GeS (germanium monosulfide) (P3m1), +2% biaxial strain in the (0001) plane by rev-vdW-DF2 -> energy relative to the unstrained cell 4.203 meV/atom, mean in-plane stress, positive in tension 1.410 GPa
HfS2 (R-3m), at 0.5 GPa by DD-r2SCANH -> calculated band gap 1.9 eV [measured: HfS2 (P-3m1) at ambient pressure: band gap = 1.9 eV]
Cu2CdSiSe2Te2 (C2) by PBEsol -> density 5.771 g/cm³, mean distance to the nearest neighbour 2.438 Å, lattice constant a 12.62 Å, lattice constant b 5.897 Å, lattice constant c 5.883 Å, β of the conventional cell 116.5 °
Sc3CuAl3Si2 (P-62m) by PBEsol -> volume 16 Å³ per atom